Computed values

Task: estimate the DFT-r2SCAN result for the (10-11) surface of Al4IrF15 (R-3c) (remark: may be polar).
Answer: surface energy σ 1.2 J m-2

Q: What does DFT-r2SCAN give for the (210) surface of Sr2BN2F (Pnma)?
A: The surface energy σ is 0.8 J m-2.

Task: estimate the DFT-PBEsol result for the Al5GeP4(101) surface (I-4m2).
Answer: surface energy σ 0.9 J m-2

Task: estimate the r²SCAN+rVV10 result for the YHoLi2Te4(01-14) surface (P-3m1).
Answer: surface energy σ 0.5 J m-2